{"compound": "LaPd3S4", "space_group": "No. 223", "system": "(110) facet, Pd-terminated, with PdS2 beneath", "method": "r2SCAN", "work function [eV]": 5.02}
{"compound": "AlB2-type yttrium diboride", "space_group": "No. 191", "system": "(10-10) facet, terminated by half a layer of Y, with B beneath", "method": "r2SCAN", "work function [eV]": 2.45}
{"compound": "ordered Sr0.25Ca0.75Al2", "space_group": "No. 160", "system": "(0001) facet, terminated by 3 Al, with Ca, Al, Ca, 3 Al and Ca beneath", "method": "r2SCAN", "work function [eV]": 4.40}
{"compound": "CaGe2", "space_group": "P63mc", "system": "(10-11) surface, ending in half a plane of Ca over Ge", "method": "r2SCAN", "work function [eV]": 3.62}
{"compound": "Sc6PTe3Se2", "space_group": "C2/m", "system": "(010) surface, ending in TeSe over 2 Sc", "method": "r2SCAN", "work function [eV]": 3.24}
{"compound": "Sc2Fe3Al", "space_group": "No. 194", "system": "(0001) facet, Al-terminated, with Sc beneath", "method": "r2SCAN", "work function [eV]": 3.89}
{"compound": "MgIn3", "space_group": "Pm-3m", "system": "(110) surface, ending in 2 In over MgIn", "method": "r2SCAN", "work function [eV]": 3.99}
{"compound": "ScIr3B4", "space_group": "No. 176", "system": "(10-10) facet, Ir-terminated, with B beneath", "method": "r2SCAN", "work function [eV]": 5.07}
{"compound": "CaCo2GeSi", "space_group": "I4mm", "system": "(103) surface, ending in Co over Si", "method": "r2SCAN", "work function [eV]": 3.89}
{"compound": "Y8P3Te4S", "space_group": "R-3m", "system": "(10-11) surface, ending in 2 Y over PTe2S", "method": "r2SCAN+rVV10", "work function [eV]": 2.97}
{"compound": "Ca2AuSi2", "space_group": "No. 12", "system": "(010) facet, Ca2AuSi2-terminated, with Ca2AuSi2 beneath", "method": "r2SCAN", "work function [eV]": 3.30}
{"compound": "Ho2CuGe6", "space_group": "No. 38", "system": "(011) facet, terminated by half a layer of Ge, with Ge and Ge beneath", "method": "r2SCAN", "work function [eV]": 4.41}
{"compound": "Cr3Si-type trimolybdenum silicide", "system": "(100) facet, terminated by half a layer of Mo, with Mo2Si beneath", "method": "r2SCAN", "work function [eV]": 4.36}
{"compound": "Cu3AsSe3S", "space_group": "No. 8", "system": "(001) facet, terminated by half a layer of Se, with CuAs beneath", "method": "r2SCAN", "work function [eV]": 5.67}
{"compound": "Yb2Sn", "space_group": "No. 194", "system": "(10-10) facet, terminated by half a layer of Yb, with YbSn beneath", "method": "r2SCAN", "work function [eV]": 3.12}
{"compound": "fluorite-type neptunium dihydride", "system": "(111) facet, H-terminated, with Np beneath", "method": "r2SCAN", "work function [eV]": 2.48}
{"compound": "Mn2FeB2", "space_group": "No. 127", "system": "(110) facet, Mn-terminated, with 2 Fe beneath", "method": "r2SCAN", "work function [eV]": 4.40}
{"compound": "MgMn3Ru3As4", "space_group": "No. 187", "system": "(10-10) facet, Mn-terminated, with 2 As beneath", "method": "r2SCAN", "work function [eV]": 4.26}
{"compound": "BaMg2", "space_group": "P63/mmc", "system": "(0001) surface, ending in half a plane of Mg over Ba", "method": "r2SCAN", "work function [eV]": 2.22}
{"compound": "NiGe", "space_group": "C2/m", "system": "(31-2) surface, ending in 2 Ge over Ni", "method": "r2SCAN", "work function [eV]": 4.85}
{"compound": "SmTl3", "space_group": "Pm-3m", "system": "(110) surface, ending in SmTl over 2 Tl", "method": "r2SCAN", "work function [eV]": 3.32}
{"compound": "GdZnTl", "space_group": "No. 194", "system": "(10-10) facet, ZnTl-terminated, with 2 Gd beneath", "method": "r2SCAN", "work function [eV]": 4.47}
{"compound": "YAuAl", "space_group": "No. 62", "system": "(101) facet, Y2Au-terminated, with Al beneath", "method": "r2SCAN", "work function [eV]": 3.17}
{"compound": "Sc3Mg2", "space_group": "P4/mmm", "system": "(001) surface, ending in Sc over Sc and Sc", "method": "r2SCAN", "work function [eV]": 2.93}